Sc₂Mn₃ZnCd₃ (space group Cm, no. 8) | hybrid DFT (HSE06) | mean atomic volume 17 Å^3/atom
NbW₂Mo (space group Fm-3m, no. 225) | MACE-MPA-0 (machine-learned potential) | mean atomic volume 16 Å^3/atom
Mn4Co6SiGe (space group Amm2) | DFT (r2SCAN) | mean atomic volume 11 Å^3/atom
Ba₂MgAu (space group P4/mmm, no. 123) | PET-OMat-S (machine-learned potential) | mean atomic volume 37 Å^3/atom
RuRh₃ (space group P4/mmm, no. 123) | SevenNet-0 (machine-learned potential) | mean atomic volume 14 Å^3/atom
Os₄Ga (space group I4/m, no. 87) | DFT (PBEsol) | mean atomic volume 14 Å^3/atom
V₆RhNi (space group Pm-3, no. 200) | PET-OMat-S (machine-learned potential) | mean atomic volume 13 Å^3/atom
Ag₂ZnSi₂ (space group C2/m, no. 12) | PET-OMAD-S (machine-learned potential) | mean atomic volume 17 Å^3/atom